DFT results

We ran ωB97M-V/SMD//B3LYP-D4 on aqueous-phase Si–N bond breaking by H₃PO₄ in silicon nitride modeled by the SiF₃-NHSiH₃ cluster (1 extra explicit H2O, etchant concentration 1 mol/L, stepwise via adduct) (remark: this method missed its lab check; ωB97M-V's Si-N barriers are far below those from measured etch rates) and found that its Gibbs energy barrier at 25 °C (largest rise from the reactants or any minimum reached first) is 50.5 kJ/mol and its log10 of the Eyring rate per bond in s⁻¹ (25 °C, 1 mol/L of etchant) is 3.9.